harmonic transition-state theory on optB88-vdW//rev-vdW-DF2 run on *BHCl → *BH + *Cl over Mo(110) (remark: the same calculation in rev-vdW-DF2 missed its lab check on barriers) finished: 200 °C forward rate constant, log10(k/s⁻¹) = 9.3, 300 °C forward rate constant, log10(k/s⁻¹) = 9.9, 400 °C forward rate constant, log10(k/s⁻¹) = 10.3, log₁₀(k_−1/s⁻¹), reverse step, per site with θ = 1 for each reacting adsorbate, T = 300 °C = 3.2
PBEsol with a finer k-mesh on r2SCAN+rVV10 geometries run on polar Pca2_1 Hf0.5Zr0.5O2(001) slab between the Ti faces of two TiN(111) electrodes shorted together, 8 cation planes thick, ordered alloy, rock-salt TiN strained to fit the film, abrupt single-domain model, polarization counted from cubic fluorite, with Ti in place of all the outermost cations at its top interface, polarized toward the top interface (remark: the same calculation in HSE06 missed its lab check; sensitive to spin; the film became distorted at an interface) finished: electron barrier Φ_e at the interface with negative bound polarization charge = 0.73 eV, electron injection barrier at the electrode to which the polarization points = 0.58 eV, p-type SBH (polarization away from the interface) = 3.30 eV, depth of the valence-band maximum below the electrode Fermi level (P toward the interface) = 3.45 eV